Calculated properties

| formula | case | functional | remark | ΔW_sep per solute atom (Rice-Wang), solute at the most stable site of either fracture surface, negative for embrittlement [eV] |
|---|---|---|---|---|
| Cl substituting for N at the Σ5 (210)[001] symmetric tilt grain boundary in rock-salt TiN | area per solute atom of 0.80 nm² | RPBE | not checked against measurements | -2.47 |